DFT results

Zr4CoAu (space group I422), (100) surface, 6.7 Å film by PBE -> surface energy 1.66 J/m2
AlGa2PAs2 (space group Imm2, no. 44), (100) facet, film thickness 6.0 Å by PBE -> electron affinity 4.84 eV
In3AlGa2P3As3 (space group P31m, no. 157) by GFN1-xTB (tight binding) -> bulk modulus 64 GPa
Cd4TeSe3 (space group P-43m, no. 215) by Stillinger-Weber (force field) -> elastic Debye temperature 234.8 K